Compound, Case, Functional, Remark, Energy relative to the polar o-phase (Pca2_1) film [meV per formula unit]
"beryllium-doped Hf₀.₅Zr₀.₅O₂, antipolar orthorhombic phase (Pbca), 3.12% of cation sites doped, 1.56% of oxygen sites vacant as compensation", "lattice-matched to the polar phase's (001) plane under +2% biaxial strain, own minimum-energy orientation, cation disorder from a single Zr₁₆Hf₁₅BeO₆₃ SQS", LDA, not checked against measurements, -23.5